Simulation summary

Co on Mo's site in free-standing monolayer 2H-MoS2 was studied in hybrid DFT (HSE06) (remark: a hybrid suits the metal reservoir poorly; a lower bound, as the guest's own compounds aren't counted; not checked against measurements), where its formation energy when neutral (Mo-rich, with Co from hcp Co) equals 4.47 eV and its formation energy when neutral (S-rich, with Co from hcp Co) equals 1.55 eV.
Within DFT (r2SCAN), cubic InP (#216) ((111)[11-2] shear at a constant hydrostatic pressure of 4 GPa, other stress components relaxed, stress and strain relative to the hydrostatic state) is found to have a volume change (at 21% shear strain) of -1.5 %, a volume change (at 24.5% shear strain) of -2.1 %, a volume change (at 28% shear strain) of -2.8 %, a volume change (at 31.5% shear strain) of -3.5 %, a volume change (at 35% shear strain) of -4.4 % and a volume change (at 38.5% shear strain) of -5.4 %.